Simulation summary

compound, space group, functional, result
NaSrInBr6, P-31c, r2SCAN+rVV10, mean Bader basin volume (Na) 10.1 Å³; mean Bader basin volume (Sr) 19.5 Å³; mean Bader basin volume (In) 15.2 Å³; mean Bader basin volume (Br) 40.4 Å³
C16H28N2O10PtS4, P-1, r2SCAN+rVV10, "electrons per atom (filled shells, C 2p) 2.5; band centre from the valence band top (filled shells, C 2p) -5.77 eV; electrons per atom (filled shells, O 2p) 4.7; band centre from the valence band top (filled shells, O 2p) -4.64 eV; electrons per atom (filled shells, S 3p) 4.2; band centre from the valence band top (filled shells, S 3p) -2.90 eV"
BaPbOsO6, P312, r²SCAN, volume 17 Å³ per atom
ScMn2CP, Cmcm, r²SCAN, mean Bader charge (Sc) 1.75 e; mean Bader charge (Mn) 0.60 e; mean Bader charge (C) -1.66 e; mean Bader charge (P) -1.30 e